- WTiMoS6, sheet, +1% uniaxial strain in its plane, at right angles to a shortest lattice vector: GGA-PBE E_vac − E_VBM 6.11 eV
- bismuth telluride, 2D slab: BLYP E_vac − E_VBM 5.32 eV
- Bi2InSbTe6, sheet, +1% biaxial strain in its plane: optB88-vdW (remark: doubtful) E_vac − E_VBM 5.30 eV
- ordered BiSbSe0.5Te2.5, 2D slab: GGA-PBE (remark: doubtful) E_vac − E_VBM 5.11 eV
- GaSSeTl, 2D slab: HSE06 (remark: doubtful) E_vac − E_VBM 6.27 eV
- ordered GeS0.5Se1.5, 2D slab, constrained to the Sn2SSe3 lattice: HSEsol E_vac − E_VBM 6.79 eV
- bismuth(III) sulfide, 2D slab, +1% in-plane biaxial strain: PBEsol+D3(BJ) E_vac − E_VBM 5.87 eV
- ordered W0.5Mo0.5Se2, 2D slab: GGA-PBEsol E_vac − E_VBM 5.28 eV
- ordered PtS0.5Se1.5, 2D slab, +2.4% in-plane biaxial strain: GGA-PBE (remark: doubtful) E_vac − E_VBM 5.93 eV
- germanium monosulfide, 2D slab, +1% in-plane biaxial strain: HSEsol E_vac − E_VBM 5.66 eV
- BiSbTe3, 2D slab: HSE06 (remark: doubtful) E_vac − E_VBM 5.35 eV
- BiSb3Se2Te4, 2D slab, +1.6% in-plane uniaxial strain perpendicular to the shortest lattice vector: r²SCAN+rVV10 E_vac − E_VBM 5.14 eV
- zinc tungstate, 2D slab, -1% in-plane biaxial strain: LDA E_vac − E_VBM 7.97 eV
- cadmium chloride, 2D slab, +1% in-plane uniaxial strain perpendicular to the shortest lattice vector: HSE06 E_vac − E_VBM 8.83 eV
- ordered InTe0.5Se0.375S0.125, 2D slab, +3% in-plane biaxial strain: GGA-PBEsol (remark: doubtful) E_vac − E_VBM 5.45 eV
- AlCdInO4, 2D slab: PBE+D3(BJ) (remark: doubtful) E_vac − E_VBM 4.83 eV